At the r2SCAN level, tetragonal RuCoAl₂ (P4/mmm) shows a density of states within about 0.2 eV of the Fermi energy of 0.456 states/eV per atom and a Fermi-surface average of vF of 4.759 10⁵ m/s. At the r2SCAN level, orthorhombic Ni₃Pd (Pmmn) (spin polarisation off) shows a density of states within about 0.2 eV of the Fermi energy of 3.041 states/eV per atom. According to LDA, AlB2-type yttrium diboride has a density of states within about 0.2 eV of the Fermi energy of 0.329 states/eV per atom and a Fermi-surface average of vF of 5.995 10⁵ m/s. At the LAK level, monoclinic YNb (Cm) shows a density of states within about 0.2 eV of the Fermi energy of 0.965 states/eV per atom. At the LDA level, rhombohedral Hf₂Si₃C₄Ge (R3m) shows a density of states within about 0.2 eV of the Fermi energy of 0.181 states/eV per atom. According to GFN1-xTB (tight binding), B2NAs (C2/m) (-3% biaxial strain in the (001) plane, other dimensions held) has a density of states within about 0.2 eV of the Fermi energy of 0.086 states/eV per atom, an E_strained − E_unstrained of 20.02 meV per atom and a mean biaxial stress (tension positive) of -11.36 GPa. At the r2SCAN level, TaNbCo6 (P4/mmm) (at 8 GPa) shows a density of states within about 0.2 eV of the Fermi energy of 0.833 states/eV per atom. According to rVV10, rhombohedral KCd₄As₃ (R3̄m) has a density of states within about 0.2 eV of the Fermi energy of 0.041 states/eV per atom. According to r2SCAN+rVV10, rhombohedral FePdNi₂ (R3m) (ε_[0001] = -3%, uniaxial) has a density of states within about 0.2 eV of the Fermi energy of 1.012 states/eV per atom, a Fermi-surface average of vF of 3.112 10⁵ m/s, a near-EF spin polarization of -72.40 % and a highest spin magnetic moment among all atomic sites of 3.050 μB. At the r2SCAN level, a sheet of In2Te3 (on the lattice of Sb2Te3) (remark: doubtful) shows a density of states within about 0.2 eV of the Fermi energy of 0.243 states/eV per atom. According to LDA, hexagonal LaPt₅ (P6/mmm) (ε_[11̄00] = +0.8%, uniaxial) (remark: doubtful) has a density of states within about 0.2 eV of the Fermi energy of 0.737 states/eV per atom. At the r2SCAN level, Sc (R-3m) (+1% biaxial strain in the (0001) plane) shows a density of states within about 0.2 eV of the Fermi energy of 1.793 states/eV per atom and a Fermi-surface average of vF of 2.261 10⁵ m/s.